DFT results

At the r2SCAN level, Si on Zr's site next to interstitial H in monoclinic ZrO2 (space group P21/c) (charge -1) shows an atoms-in-molecules (AIM) charge of one zirconium atom 3.6 Å from the defect's center of 2.65 e, an atoms-in-molecules (AIM) charge of one oxygen atom 3.7 Å from the defect's center of -1.29 e, an atoms-in-molecules (AIM) charge of one oxygen atom 3.8 Å from the defect's center of -1.36 e and an atoms-in-molecules (AIM) charge of one oxygen atom 4.4 Å from the defect's center of -1.30 e.